Calculated properties

[r²SCAN] (Y0.25In0.75)2O3 [Ia-3, #206], chemically disordered alloy: formation energy = -2.33 eV/atom
[r²SCAN] Cu2MgSiSe3.583S0.417 [Pmn21], random alloy: formation energy = -0.66 eV/atom
[r²SCAN+rVV10] monoclinic Sr2Ge2Se5 [P21/c, #14]: formation energy = -1.25 eV/atom
[r²SCAN+rVV10] rhombohedral TaSeS [R3m, #160]: formation energy = -1.07 eV/atom